SnRhCoZr in No. 216 | r2SCAN | unscreened free-carrier plasma energy ħω_p: 1.99 eV | lowest-energy plasmon: 14.76 eV | interband transition threshold: 0.74 eV | total solar absorptance of an opaque surface: 52 % | daylight transmittance of a 10 nm film: 16 % | average interband ε₂ between 800 and 2500 nm: 9.7
AuCoMg2N in No. 123 | r2SCAN | unscreened free-carrier plasma energy ħω_p: 4.38 eV | minimum unscreened ħω_p over polarizations: 2.53 eV | lowest-energy plasmon: 5.03 eV | plasmonic figure of merit −ε′/ε″ at 633 nm: 0.27 | total solar absorptance of an opaque surface: 39 % | daylight transmittance of a 10 nm film: 25 %
Ti4Zr3 in No. 176 | r2SCAN | unscreened free-carrier plasma energy ħω_p: 2.28 eV | minimum unscreened ħω_p over polarizations: 2.10 eV | lowest-energy plasmon: 9.45 eV | plasmonic figure of merit −ε′/ε″ at 633 nm: 0.07 | total solar absorptance of an opaque surface: 37 % | daylight transmittance of a 10 nm film: 17 %
AlZnY2 in No. 225 | r2SCAN | unscreened free-carrier plasma energy ħω_p: 3.51 eV | lowest-energy plasmon: 13.01 eV | total solar absorptance of an opaque surface: 46 % | daylight transmittance of a 10 nm film: 20 % | average interband ε₂ between 800 and 2500 nm: 19
Ga2InLa8 in No. 71 | r2SCAN | unscreened free-carrier plasma energy ħω_p: 2.39 eV | minimum unscreened ħω_p over polarizations: 2.33 eV | lowest-energy plasmon: 10.72 eV | plasmonic figure of merit −ε′/ε″ at 633 nm: 0.42 | total solar absorptance of an opaque surface: 34 % | daylight transmittance of a 10 nm film: 20 %
In3Sn in I4/mmm | r2SCAN | unscreened free-carrier plasma energy ħω_p: 9.69 eV | minimum unscreened ħω_p over polarizations: 9.42 eV | lowest-energy plasmon: 11.53 eV | plasmonic figure of merit −ε′/ε″ at 633 nm: 2.0 | total solar absorptance of an opaque surface: 11 % | daylight transmittance of a 10 nm film: 13 %
Ta3B4 in No. 71 | r2SCAN | unscreened free-carrier plasma energy ħω_p: 6.13 eV | minimum unscreened ħω_p over polarizations: 5.69 eV | lowest-energy plasmon: 23.73 eV | plasmonic figure of merit −ε′/ε″ at 633 nm: 0.16 | total solar absorptance of an opaque surface: 38 % | daylight transmittance of a 10 nm film: 26 %
Ir4NaP12 in No. 204 | r2SCAN | unscreened free-carrier plasma energy ħω_p: 1.71 eV | total solar absorptance of an opaque surface: 66 % | daylight transmittance of a 10 nm film: 54 % | average interband ε₂ between 800 and 2500 nm: 4.4
Au5Sr in No. 216 | r2SCAN | unscreened free-carrier plasma energy ħω_p: 4.33 eV | plasmonic figure of merit −ε′/ε″ at 633 nm: 0.41 | total solar absorptance of an opaque surface: 40 % | daylight transmittance of a 10 nm film: 28 % | average interband ε₂ between 800 and 2500 nm: 29
AuAg3Zr4 in No. 99 | r2SCAN | unscreened free-carrier plasma energy ħω_p: 4.06 eV | minimum unscreened ħω_p over polarizations: 3.85 eV | lowest-energy plasmon: 12.72 eV | total solar absorptance of an opaque surface: 44 % | daylight transmittance of a 10 nm film: 17 % | spectral width of the hyperbolic regime: 0.00 eV
Mg3In2 in R-3m | r2SCAN | unscreened free-carrier plasma energy ħω_p: 7.95 eV | minimum unscreened ħω_p over polarizations: 7.04 eV | lowest-energy plasmon: 11.29 eV | plasmonic figure of merit −ε′/ε″ at 633 nm: 1.6 | total solar absorptance of an opaque surface: 15 % | daylight transmittance of a 10 nm film: 16 %
Hf2MoZn in P4/mmm | r2SCAN | unscreened free-carrier plasma energy ħω_p: 4.85 eV | minimum unscreened ħω_p over polarizations: 4.16 eV | lowest-energy plasmon: 18.62 eV | total solar absorptance of an opaque surface: 45 % | daylight transmittance of a 10 nm film: 28 % | spectral width of the hyperbolic regime: 0.00 eV